Computed values

At the DFT-r2SCAN level, Sr2MgP2 (space group Cmc21) shows an E_f of -1.23 eV per atom. At the DFT (LDA) level, substitutional Sr on the Rb site in Rb2LiInF6 (space group Fm-3m) (1-in-8 replacement) (remark: doubtful) shows a net μ_spin per cell of 0.000 Bohr magnetons and a maximum spin magnetic moment on a single atom of 0.000 Bohr magnetons. At the SevenNet-0 (machine-learned potential) level, Ba3In2O4S2 (space group I4/mmm) (remark: without LO-TO splitting) shows a highest phonon wavenumber at q = 0 (without LO–TO splitting) of 412 cm^-1. According to HSEsol, substitutional Al on the Si site in Mg2SiO4 (space group Fddd) (1-in-4 replacement) has a calculated maximum gap around the Fermi energy of 4.913 eV, a calculated gap between the highest occupied and lowest unoccupied levels of 0.267 eV, a net μ_spin per cell of 1 Bohr magnetons and a maximum spin magnetic moment on a single atom of 0.197 Bohr magnetons. As measured, undoped Mg2SiO4 (forsterite, Pnma) has a band gap of 8.7 eV (300 K, normal-incidence specular reflectance). According to DFT-PBEsol, Ni2AgCuIn2(11-20) (space group P3m1) (4.3 Å thick film) has a work function φ of 4.24 eV. According to r²SCAN+SOC, a neutral Sn vacancy (site 4 of 8) in Sn8Ge7Si (space group P3m1) (48-atom cell) has an electronic DOS in a window of about ±0.4 eV centered on the Fermi energy of 0.175 states/eV per atom. According to DFT-PBEsol, Y2PdAu3Ga4 (space group C222) has an electronic DOS in a window of about ±0.4 eV centered on the Fermi energy of 0.485 states/eV per atom. At the r²SCAN50 level, a neutral La vacancy in CaLa2O4 (space group Fd-3m) (28-atom cell) shows a calculated gap between the highest occupied and lowest unoccupied levels of 3.042 eV, a net μ_spin per cell of 3 Bohr magnetons and a maximum spin magnetic moment on a single atom of 0.879 Bohr magnetons. According to r²SCAN+SOC, Y4C2Te(11-20) (space group R-3m) (9.2 Å thick film) has a work function φ of 3.18 eV. At the DFT-PBEsol level, KInH(11-20) (space group R-3m) (10.2 Å thick film) shows a film thickness (nucleus to nucleus) of 7.901 angstrom and a minimum nearest-neighbour distance of 1.915 angstrom. At the HISS level, EuPtGe(001) (space group P213) (9.7 Å thick film) shows an electronic DOS in a window of about ±0.2 eV centered on the Fermi energy of 0.323 states/eV per atom, a spin polarization ratio near the Fermi energy of 15.43 % and a maximum spin magnetic moment on a single atom of 6.981 Bohr magnetons. At the r²SCAN+SOC level, Ti2Ta2Zn (space group Fmmm) shows an electronic DOS in a window of about ±0.2 eV centered on the Fermi energy of 1.218 states/eV per atom.